First-principles data

CrN(100) [Fm3̄m] with a Pd₃Sn(110) [Pm3̄m] overlayer | r2SCAN+rVV10 (remark: this method failed a lab check: work of separation) | work of separation: 2.29 J m-2
InGa₃N₄(010) [Cm] [wurtzite (11-20)] with a Ba₂CaWO₆(101) [I4/m] overlayer | r2SCAN+rVV10 | work of separation: 1.39 J m-2 | minimum atom–atom distance between film and substrate: 1.93 Å | interfacial dipole shift: -2.74 eV